PtGe (platinum monogermanide) (space group No. 129) | BLYP | near-Fermi-level density of states (DOS, window half-width ≈ 0.2 eV): 0.288 states/eV per atom
ordered Sr0.5Ca0.5ZnSi (space group No. 164) | MS0 | near-Fermi-level density of states (DOS, window half-width ≈ 0.2 eV): 0.182 states/eV per atom
D019 WCo3, (0001) plane strained biaxially by -1% | DFT (LDA) | near-Fermi-level density of states (DOS, window half-width ≈ 0.2 eV): 0.959 states/eV per atom | spin polarization near E_F: -1.28 % | maximum site-projected spin moment: 0.202 Bohr magnetons
Ni2AgIn3 (space group No. 65) | optB88-vdW | near-Fermi-level density of states (DOS, window half-width ≈ 0.2 eV): 0.510 states/eV per atom